First-principles data

Ir2PtNi (No. 123) by hybrid DFT (HSE06) (remark: doubtful: it includes the strain energy of another functional's geometry) => structural energy difference relative to the I-4m2 form 79.91 meV per atom